Simulation summary

| Crystal | Symmetry | System | Functional | Formation energy [eV per atom] |
|---|---|---|---|---|
| orthorhombic AgCoEuBaAs2 | Pmm2 | SL with (m, n) = (1, 1) | PBEsol | -0.6 |